DFT results

* monoclinic Br2 Cd1 I2 Pb1 (C2/m, No. 12), 2D sheet, 2 layers: rVV10 mean electron effective mass 0.36 m_e
* orthorhombic ordered In$_{0.8}$Ga$_{0.2}$P$_{0.8}$As$_{0.2}$ (Imm2, No. 44), (010) surface, 6.2 Å film: r2SCAN meta-GGA (remark: doubtful: it includes the strain energy of another functional's geometry) surface energy 0.75 J/m2
* rhombohedral O3 Sb1 Y1 (R3m, No. 160): r2SCAN meta-GGA mean electron effective mass 0.68 m_e
* trigonal C1 Ga1 N1 Sc3 (P$\bar{3}$m1, No. 164), substitutional Cd on the Ga site (Cd$_{Ga}$), 1 in 6: DFT (PBEsol) substitution energy 0.48 eV
* Pd6Pt2In (Immm): DFT (PBEsol) density of states within about 0.4 eV of the Fermi level 1.059 states/eV per atom, shear modulus (Hill average) 61.88 GPa, Young's modulus (Hill average) 168.9 GPa, highest zone-centre vibration of the computed cell 200.7 cm⁻¹, energy of mixing from Pt8In and Pd8In in the I4/mmm structure -18.45 meV/atom, Poisson's ratio (Hill average) 0.365
* Ba3 Cu1 Pd3, (001)-oriented film, about 15 Å thick (on the ordered crystal's own axes), with Zn for the outermost Pd: r2SCAN meta-GGA work function 2.54 eV
* monoclinic Fe2 N1 S3 (Pm, No. 6): MS1 density of states within about 0.4 eV of the Fermi level 0.235 states/eV per atom, spin polarisation near the Fermi level -22.94 %, largest spin moment on one atom 0.871 μB
* ZnSi3O7 (Cc), B substituting for Si (site 2 of 3), 1 in 12: HSE12s calculated widest gap near the Fermi level 6.263 eV, calculated gap between filled and empty levels 0.088 eV, net spin moment of the cell 1 μB, largest spin moment on one atom 0.493 μB
* rhombohedral Ir1 Ti1 V3 Zr1 (R3m, No. 160): PET-MAD-S 1.6 (machine-learned potential) volume 15.9 Å³/atom
* full-Heusler Ba$_{2}$AuSb: DFT (PBEsol) calculated band gap 0.55 eV
* cubic Mg1 Rh1 Ru1 Si1 (F$\bar{4}$3m, No. 216): HISS density of states within about 0.4 eV of the Fermi level 0.198 states/eV per atom
* monoclinic Ge4 Si1 Sn1 (Cm, No. 8): r2SCAN meta-GGA lattice constant a 13.55 Å, lattice constant b 4.080 Å, lattice constant c 5.790 Å, density 5.014 g/cm³, mean distance to the nearest neighbour 2.462 Å, β of the conventional cell 115.2 °
* Au1 In1 Zr1, (10$\bar{1}$0)-oriented film, about 12 Å thick (on the ordered crystal's own axes), with Pd for the outermost Au: DFT (PBEsol) mean distance to the nearest neighbour 2.749 Å, height between the outermost atoms 10.62 Å, distance from a replaced site to the nearest atom of the rest of the film 2.674 Å
* monoclinic strontium dialuminate (C2/c, No. 15), substitutional Ca on the Sr site (Ca$_{Sr}$), 1 in 4: PET-OMat-S (machine-learned potential) substitution energy 0.15 eV
* orthorhombic Al2 Cu1 Ga3 O8 (Imm2, No. 44), substitutional F on the O site (F$_{O}$) (next to 2 Al and 2 Ga), 1 in 16: r2SCAN+rVV10 substitution energy 1.58 eV
* Ta5NbC6 (P-3m1), neutral Nb vacancy, 48-atom cell: r2SCAN meta-GGA density of states within about 0.4 eV of the Fermi level 0.288 states/eV per atom
* NbMo5Pt2 (P-4m2), neutral Mo vacancy (site 1 of 2), 32-atom cell, from the pure elements: DFT (PBEsol) formation energy 1.93 eV
* Ag2 Al4 La3, (001)-oriented film, about 8 Å thick (on the ordered crystal's own axes): HSE06 hybrid DFT work function 3.42 eV
* orthorhombic ordered ZnS$_{0.25}$Te$_{0.75}$ (Amm2, No. 38), neutral vacant S site (Va$_{S}$), 32-atom cell: evGW0@PBEsol calculated widest gap near the Fermi level 1.721 eV, calculated gap between filled and empty levels 1.721 eV
* Mg6RhAg2 (P-3m1), neutral Ag-on-Mg antisite (next to 4 Ag, 7 Mg and 3 Rh), 36-atom cell: HSE06 hybrid DFT density of states within about 0.4 eV of the Fermi level 0.309 states/eV per atom
* orthorhombic P3 Pd4 Sr2 Zn1 (C222, No. 21): rev-vdW-DF2 density of states within about 0.4 eV of the Fermi level 0.485 states/eV per atom
* tetragonal Ta1 Ti1 (P4/nmm, No. 129): r2SCAN meta-GGA density of states within about 0.2 eV of the Fermi level 1.735 states/eV per atom, mean Fermi velocity 3.408 10⁵ m/s
* Mg1 O6 Si2 Sn1, neutral vacant O site (Va$_{O}$) (next to 1 Mg and 2 Si) in a sheet, 30-atom cell, from the pure elements: r2SCAN meta-GGA formation energy 6.49 eV
* PdCu3Au (Cm): r2SCAN meta-GGA formation energy -0.09 eV/atom